Computed values

SnGe (P21), (001) surface, 15.1 Å film, hydrogen-capped by SOGGA -> ionization potential 4.7 eV
orthorhombic Al2PAs(100) surface (Pca21, no. 29), 6.8-Å-thick slab by sX-LDA -> ionization potential 6.2 eV
Mg2Cd3Te5 (R3m), (11-20) surface, 4.6 Å film by PBEsol+D3 -> ionization potential 5.7 eV
vacancy-ordered double perovskite Cs2HfBr6 (Fm-3m), (111) surface, 12.4 Å film by PBEsol -> ionization potential 6.3 eV
orthorhombic MgCa2AsSb(100) surface (Cmc21, no. 36), 6.6-Å-thick slab by MS0 -> ionization potential 3.9 eV
BaSrPtO3 (C2/m), (100) surface, 6.5 Å film by PBEsol -> ionization potential 2.2 eV
ZnHg3S4, (010) thin film, around 8 Å in thickness, indices relative to the ordered structure's axes, outermost S exchanged for Te by HSEsol -> ionization potential 5.5 eV
rhombohedral SnRaF6(11-20) surface (R-3, no. 148), 7.6-Å-thick slab by HSE06 -> ionization potential 10.9 eV